First-principles data

formula	symmetry	system	method	remark	result
Ni4PtMn	#12	-	r²SCAN	-	DOS within ~0.2 eV of E_F 0.716 states/eV per atom; spin polarization around the Fermi energy -55.32 %; largest atomic spin magnetic moment 3.629 Bohr magnetons
Sr2Pd3AuBi4	P-4m2	-	optB86b-vdW	-	DOS within ~0.2 eV of E_F 0.435 states/eV per atom
PdFr2F5	#123	-	OFR2	-	DOS within ~0.2 eV of E_F 0.072 states/eV per atom
Sn2Cu3Sb	#123	-	rSCAN	doubtful	DOS within ~0.2 eV of E_F 0.391 states/eV per atom
PuPt2	Fd-3m	-	optB86b-vdW+SOC	doubtful: the average over energy may be far from the value at the Fermi level itself, and can even change the other way	DOS within ~0.2 eV of E_F 2.265 states/eV per atom
In3Se4	#166	-3.6% uniaxial strain along [1-100]	DFT-LDA	-	DOS within ~0.2 eV of E_F 0.165 states/eV per atom
CrW2V5	#139	-	r²SCAN	-	DOS within ~0.2 eV of E_F 1.098 states/eV per atom
Ta5TiGe3	#146	+1.6% biaxial strain in the (0001) plane	SG4	-	DOS within ~0.2 eV of E_F 0.480 states/eV per atom
PbCuLa	#186	+0.75% biaxial strain in the (10-10) plane	GGA-PBEsol	-	DOS within ~0.2 eV of E_F 0.200 states/eV per atom; E_strain 0.991 meV per atom; average in-plane stress (tensile positive) 0.842 GPa
A15 PdV3	-	+2.25% shear strain between [001] and [110]	HSE	-	DOS within ~0.2 eV of E_F 1.125 states/eV per atom; E_strain 1.651 meV per atom; τ_shear 1.745 GPa
Co3Al2B2	Cmmm	-	PBEsol+SOC	-	DOS within ~0.2 eV of E_F 0.650 states/eV per atom
Ga2InAu2	#194	+2% uniaxial strain along [0001]	rev-vdW-DF2	-	DOS within ~0.2 eV of E_F 0.342 states/eV per atom; E_strain 3.066 meV per atom; axial stress under uniaxial loading (tensile positive) 2.218 GPa